crystal, space group, case, theory, remark, result
the aqueous cleavage of the Si-O bond of Si(OH)3-OGe(OH)3 (a cluster model of SiGe's oxide) by HF2⁻, -, "3 further explicit waters, etchant at 1 mol/L, associative path", PBE0-D3(BJ)/SMD//B3LYP-D4, this method missed its lab check, "relative Gibbs energy of the pre-reactive complex (25 °C, separated reactants as zero) -4.8 kJ mol⁻¹; Gibbs free energy of the first transition state (Si-F bond formation and H transfer) relative to the separated reactants at 25 °C 43.3 kJ mol⁻¹; Gibbs free energy of the first intermediate (adduct) relative to the separated reactants at 25 °C 18.5 kJ mol⁻¹; ΔG of TS2 vs. separated reactants (H transfer, 25 °C) 29.8 kJ mol⁻¹; ΔG(separated reactants → adduct Int2) at 25 °C 30.5 kJ mol⁻¹; G(TS3, Si-O breaking) − ΣG(isolated reactants) at 25 °C 33.7 kJ mol⁻¹"
gas-phase reaction Y(OEt)3 → Y(OEt)2 + OEt, -, -, ωB97M-V//PBE0-D3(BJ), not checked against measurements, bond dissociation enthalpy at 298 K 458.9 kJ mol⁻¹; G(products) − G(reactants) at 298 K and 1 bar 412 kJ mol⁻¹; G(products) − G(reactants) at 500 K and 1 bar 376 kJ mol⁻¹; G(products) − G(reactants) at 700 K and 1 bar 341 kJ mol⁻¹
[MoO2(OH)2(H2O)](aq) + C2H4O2 ⇌ [MoO2(C2H3O2)(OH)(H2O)2](aq), -, "ligand, in any protonation state: acetate", r2SCAN-D4/SMD//B3LYP-D4 with 12 explicit outer waters, "not checked against measurements, and ωB97M-V/SMD's mean absolute error on binding constants is 1.8 log units", log K at 25 °C 3.6
ZnS, F-43m, "slip by 1/2[110] on (001), between atomic planes 1.35 Å apart", LDA on r2SCAN geometries, not checked against measurements, unstable stacking fault energy γ_usf with relaxation only normal to the slip plane 1991 mJ/m²
otherwise H-saturated Ge(001)(2×1), -, "reaction SiH2Cl* + H* → SiH2* + HCl(g) (elimination from an adsorbed fragment; the group's Cl leaves with the other site's H) at neighbouring atoms of two dimers in one row (Ge-SiH2Cl and Ge-H), 2.56 nm² surface cell", r2SCAN+rVV10, the path's product lies well above the lowest, "ZPE contribution to the reaction energy, taken to the separated products -0.08 eV"
TiCl3* ⟶ TiCl2* + Cl* at the Al-terminated (110) facet of γ-phase TiAl, -, -, RPBE//rev-vdW-DF2, may include the slab's own magnetism, activation energy from the adsorbed reactant 0.34 eV
bare amorphous InGaZnO4, -, "surface O atom (bonded to 2 Ga, and to Zr of the adsorbate; 0.2 Å below the adsorbate-free surface's top heavy atom) beside intact adsorbed ZrCp(NMe2)3, coverage 0.86 per nm²", r2SCAN ΔSCF on r2SCAN+rVV10 geometries, "its lab check passed, but had no case like this; one small patch, and a learned potential made the glass; at best metastable, as a reacted form is lower", "O 1s BE (vs. E_vac of the adsorbate-free surface, one-point calibration to experiment) 535.87 eV; O 1s CLS relative to the substrate component -0.17 eV; O 1s CLS in the initial-state approximation, relative to the substrate peak -0.17 eV; final-state relaxation term in BE(O 1s) − BE(substrate O 1s) 0.00 eV"
Yb-doped wurtzite GaN with Yb on 25% of cation sites, -, "fully relaxed, single Ga36Yb12N48 SQS", r2SCAN meta-GGA, not checked against measurements, v_L along c at constant D 6.16 km/s
fluorine-terminated rutile SnO2(110) at 9.3 F nm⁻², -, "reaction Sn* + F* + SiCl4(g) → SnCl* + SiFCl3(g) at a top Sn atom (originally bonded to 5 O and 1 F), 1.29 nm² surface cell", HSE06-D3(BJ)//r2SCAN+rVV10, not checked against measurements; sensitive to the slab's thickness, ligand uptake energy (negative = exothermic) -0.81 eV
amorphous indium gallium zinc oxide with an atomic ratio of In:Ga:Zn = 1:2:1, -, hydroxyl's O at interstitial H (charge +1), r2SCAN with half a core hole, such values missed their lab check; a learned potential made the glass; some sites include a lasting rearrangement of the glass, "highest O K-edge XAS centroid among 15 sites (528–548 eV window, 1 eV broadening, aligned to the experimental peak of ZnO) 540.69 eV; 1σ width of the distribution of O K-edge spectral centroids over 15 absorbing sites 0.28 eV; chemical shift of the O K-edge NEXAFS onset from the same atom's defect-free value, mean across 15 sites 1.85 eV; shift of the O K-edge absorption threshold with respect to the same atom in the absence of the defect, minimum across 15 sites 0.96 eV; edge-onset shift ΔE in the O K-edge absorption spectrum versus the same atom in the defect-free host, highest of 15 sites 2.52 eV; 1σ(ΔE_onset) for O K-edge absorption over 15 sites 0.42 eV"
interstitial O in amorphous In-Ga-Zn oxide (In:Ga:Zn = 10:1:1), -, "at a site where it rests at charge 0 as a peroxide ion, with O bonded to In at 2.28 Å, In at 2.28 Å, and O bonded to Ga at 1.92 Å, In at 2.23 Å, In at 2.60 Å", HSE06 hybrid DFT, "a learned potential made the glass; not checked against measurements, and a related check on crystals missed; a single hole may be bound too weakly; one site in one model; includes a lasting rearrangement of the glass", effective electron–electron correlation energy U -0.59 eV
zincblende GaP, -, "missing gallium atom, charge -2, spin 1/2, about C3v symmetry, nucleus: Ga with 4 P at 2.36 to 2.37 Å, 5.93 Å from the atom with the most spin, mean of 3 alike", HSE06 hybrid DFT, the isotropic part lacks core polarization, ⁶⁹Ga principal hyperfine coupling constant (smallest in magnitude) 5.41 MHz; intermediate-magnitude principal value of the ⁶⁹Ga hyperfine tensor 5.84 MHz; largest-magnitude principal value of the ⁶⁹Ga hyperfine tensor 12.8 MHz
reaction MoO2Cl2* + SiCl3* → MoO2Cl* + SiCl4* on Mo/Si-terminated tetragonal MoSi2(110), -, -, r2SCAN+rVV10//rev-vdW-DF2, this method puts whole depositions too far uphill, reaction energy with each species adsorbed separately 0.62 eV
gas-phase reaction V(nPr)Cl3 → VCl3 + nPr, -, -, a collision-limit estimate on PBE0-D3(BJ), not checked against measurements, log10 of an upper bound on the high-pressure rate constant in s⁻¹ at 200 °C 1.8; log10 of an upper bound on the high-pressure rate constant in s⁻¹ at 300 °C 4.9; log10 of an upper bound on the high-pressure rate constant in s⁻¹ at 400 °C 7.0
gas-phase reaction WCl5 + HF → WFCl4 + HCl, -, -, ωB97M(2)//PBE0-D3(BJ), spin-orbit coupling is treated only roughly, ΔH_298K for the reaction -14.2 kJ mol⁻¹
bare GaAs(111)B-(2×2), -, "reaction Ga(CH3)3(g) → Ga(CH3)2* + CH3* (dissociative adsorption) at two atoms of one trimer (bare As and bare As), 1.66 nm² surface cell", rev-vdW-DF2//r2SCAN+rVV10, not checked against measurements; other bonds change too, energy change on going from the separated reactants to the product 0.18 eV
monolayer SnSe2 on monolayer HfSe2 in antiparallel AbC BaC stacking, -, "stacking listed bottom to top, anions in uppercase, layers strained to a common in-plane lattice constant", HSE06-D3(BJ) on r2SCAN+rVV10 geometries, "not checked against measurements; sensitive to the layer spacing, which this method didn't relax", total energy relative to the AbC AcB stacking 15.51 meV per unit cell
the reaction Me-amd* + H2O* → HMe-amd* + OH* on Cu(111), -, "HMe-amd: N,N'-dimethylacetamidine, Me-amd: N,N'-dimethylacetamidinate", RPBE//rev-vdW-DF2, -, E_a relative to separately adsorbed reactants 0.41 eV
gas-phase reaction Al(NMe2)3 → Al(NMe2)2 + NMe2, -, -, a collision-limit estimate on ωB97M(2)//PBE0-D3(BJ), not checked against measurements, log10 of an upper bound on the high-pressure rate constant in s⁻¹ at 200 °C -22.5; log10 of an upper bound on the high-pressure rate constant in s⁻¹ at 300 °C -15.0; log10 of an upper bound on the high-pressure rate constant in s⁻¹ at 400 °C -9.7
the gas-phase dissociative electron attachment e⁻ + Al(allyl)3 → Al(allyl)2 + allyl⁻, -, -, B2GP-PLYP-D3(BJ)//ωB97X-D3(BJ), not checked against measurements, minimum energy thermochemically required for the reaction at 0 K 2.28 eV
bare TiN(100) slab, -, "reaction Ru(tmm)(CO)3 → Ru(tmm)(CO)2* + CO* (Ru(tmm)(CO)3 = tricarbonyl(trimethylenemethane)ruthenium), 1.16 nm² supercell", r2SCAN+rVV10, -, QTAIM charge of the reacting Ti atom at the transition state 1.86 e; QTAIM charge of the reacting Ru atom at the transition state 0.62 e; QTAIM charge of the reacting C atom at the transition state 0.76 e
Al3Sc, Pm-3m, "Zr on Al's site at the antiphase boundary on (111), R = 1/2[1-10]", r2SCAN meta-GGA, -, "net atomic charge of Zr from Bader analysis, site nearest the fault plane 0.48 e; d_min(Zr–X) at the site nearest the fault plane, X = any neighboring atom 2.852 angstrom; Q_Bader(Zr), far from the fault 0.52 e; d_NN(Zr) far from the fault 2.889 angstrom; ΔV_rel at a site remote from the fault plane 12.9 Å^3"
Pca2_1 HfO2 (101) slab in vacuum (8 cation layers), -, "polar direction c, 36 Å² surface cell with 1 H⁺ attached to the negative face and 1 F⁻ to the positive face", r2SCAN+rVV10, not checked against measurements; sensitive to the arrangement of H; the k-mesh can miss a band edge, ionization energy at the positive polar face 6.95 eV; ionisation potential at the negatively polarised face 6.06 eV; electron affinity χ of the positively poled surface 2.52 eV; E_vac − E_CBM at the negative polar face 1.63 eV; calculated bandgap (counting any surface states) 4.4 eV
amorphous oxide of In and Ga in the atomic ratio 1:5, -, "In atom (bonded to 5 O; 3.74 Å from the defect) at interstitial H (charge -1; as H on metal; nearest metals Ga at 1.6 Å, In at 2.5 Å, Ga at 3.0 Å, Ga at 3.2 Å and Ga at 3.5 Å)", r2SCAN meta-GGA, "not checked against measurements; a learned potential made the glass; usually not the lowest form at this charge; without the cell's charged background, about 0.2 eV higher per unit of positive charge; with the core hole its sign may differ", In 1s XPS binding energy shift (initial-state approximation) referenced to the mean of all In sites in the defect-free film -0.21 eV; defect-induced initial-state shift in the In 1s binding energy of the same atom -0.10 eV